Simulation summary

Ge1 Hg2 P4 Sn1 (I-4) by r2SCAN -> crystal density 6.223 g/cm^3, average nearest-neighbor distance 2.421 angstrom, unit-cell parameter a 5.819 angstrom, lattice constant c 11.29 angstrom, average distance from the P site to its 4 nearest neighbors 2.498 angstrom
Pd1 S3 Si1 (C2/m) by r²SCAN+rVV10 -> crystal density 3.696 g/cm^3, average nearest-neighbor distance 2.179 angstrom, unit-cell parameter a 14.01 angstrom, length of lattice vector b 3.403 angstrom, lattice constant c 9.082 angstrom, interaxial angle β in the conventional cell 106.8 °
Ba4PoTe3 (Pm-3m), +2.4% biaxial strain in the (001) plane by r2SCAN -> crystal density 5.083 g/cm^3, average nearest-neighbor distance 3.527 angstrom, d_min(Ba–first shell) 3.527 angstrom, maximum first-shell bond length around barium 3.634 angstrom, strain perpendicular to the (001) plane -0.615 %
As2 Ca1 Cu2 (I4/mmm) by r2SCAN -> crystal density 5.904 g/cm^3, average nearest-neighbor distance 2.592 angstrom, unit-cell parameter a 4.073 angstrom, lattice constant c 10.75 angstrom, average distance from the Cu site to its 4 nearest neighbors 2.447 angstrom
F4 Zr1 (Fdd2) by PBEsol -> crystal density 3.629 g/cm^3, average nearest-neighbor distance 1.966 angstrom, unit-cell parameter a 9.545 angstrom, length of lattice vector b 10.59 angstrom, average distance from the Zr site to its 6 nearest neighbors 2.036 angstrom [observed: F4 Zr1 (monoclinic, C2/c): density 4.6 g/cm³ (single crystal)]
Ba1 C2 Co2 (I4/mmm) by r2SCAN -> crystal density 6.969 g/cm^3, average nearest-neighbor distance 2.163 angstrom, unit-cell parameter a 3.398 angstrom, lattice constant c 11.52 angstrom, average distance from the Co site to its 4 nearest neighbors 1.927 angstrom
Ag3Zn (I4/mmm) by r2SCAN -> crystal density 9.805 g/cm^3, average nearest-neighbor distance 2.853 angstrom, unit-cell parameter a 4.047 angstrom, lattice constant c 8.044 angstrom, average distance from the Ag site to its 12 nearest neighbors 2.856 angstrom
C3 Nb1 Si3 Sn1 (Pm) by r2SCAN -> crystal density 4.936 g/cm^3, average nearest-neighbor distance 1.962 angstrom, unit-cell parameter a 5.451 angstrom, length of lattice vector b 3.094 angstrom, lattice constant c 6.800 angstrom, interaxial angle β in the conventional cell 103.2 °